Calculated properties

Calculations on Ca$_3$Sc$_4$O$_9$ (space group R32) with r2SCAN, static, by perturbation theory yield a largest static d for like polarisations of 2.01 pm/V and a powder-averaged static d of 1.388 pm/V.

Calculations on iodine oxytrifluoride (space group P2$_1$2$_1$2$_1$) with HSE06 hybrid DFT yield a calculated band gap of 4.90 eV.

Calculations on HfSiO4 (space group I41/amd) with DD-RSH-CAM with spin-orbit coupling yield a calculated excess of the least direct gap over the band gap by DD-RSH-CAM of 0.41 eV.

Calculations on MgAl2O4 spinel (space group Fd-3m) (gap: HSE06, wavelength: 589, thickness: 500) with r2SCAN with independent particles and HSE06's gap, where absorption reaches 1 per μm yield a photon energy at which absorption reaches 1 per μm of 7.39 eV.

With r2SCAN meta-GGA, we obtain for the (0 1 1) surface of LiGdO$_2$ (space group Pnma) an ionization potential of 5.06 eV.

Calculations on magnesium thioaluminate (space group R$\bar{3}$m) with r2SCAN+rVV10 yield a lattice thermal conductivity along a at 300 K by the Boltzmann equation in r2SCAN of 25.32 W/(m K), a lattice thermal conductivity along b at 300 K by the Boltzmann equation in r2SCAN of 25.32 W/(m K), a lattice thermal conductivity along c at 300 K by the Boltzmann equation in r2SCAN of 3.91 W/(m K), a free path beyond which half of the heat is carried at 300 K by the Boltzmann equation in r2SCAN of 59.1 nm, a mean lattice thermal conductivity with one isotope of each element at 300 K by the Boltzmann equation in r2SCAN of 18.41 W/(m K) and a share of the heat-carrying phonons' scattering that is by four-phonon collisions at 300 K by the Boltzmann equation in r2SCAN of 6.1 %.

With r2SCAN meta-GGA, we obtain for the (113) face of NdRh₂Pd₄InB (space group #99) a surface energy of 1.65 J/m².

Calculations on the (1 1 1) surface of thallous borohydride (space group P4$_2$/nmc) with r2SCAN meta-GGA yield a surface energy of 0.11 J/m².

With r2SCAN meta-GGA, we obtain for the (10-12) surface of Mn2Co3Al (space group P-3m1) a surface energy of 2.33 J/m².

With r2SCAN+rVV10, we obtain for Ca$_2$In$_2$SeS$_4$ (space group P$\bar{3}$m1) a lattice thermal conductivity along a at 300 K by the Boltzmann equation in r2SCAN of 9.85 W/(m K), a lattice thermal conductivity along b at 300 K by the Boltzmann equation in r2SCAN of 9.85 W/(m K), a lattice thermal conductivity along c at 300 K by the Boltzmann equation in r2SCAN of 2.05 W/(m K), a free path beyond which half of the heat is carried at 300 K by the Boltzmann equation in r2SCAN of 38.8 nm, a mean lattice thermal conductivity with one isotope of each element at 300 K by the Boltzmann equation in r2SCAN of 7.32 W/(m K) and a share of the heat-carrying phonons' scattering that is by four-phonon collisions at 300 K by the Boltzmann equation in r2SCAN of 10.9 %.

With r2SCAN meta-GGA, we obtain for PrNiZn (space group P$\bar{6}$2m) a density of 7.62 g/cm³, an energy above competing phases of 10 meV/atom and a states at Fermi level of 0.66 per eV per atom.

With r2SCAN meta-GGA, we obtain for Zr$_2$CN (space group R$\bar{3}$m) a width of the hyperbolic range of photon energy of 0.00 eV, a chroma C* of 25, a lightness L* of 53, a redness a* of 24, a yellowness b* of -2 and a least plasma energy over polarisations of 6.49 eV.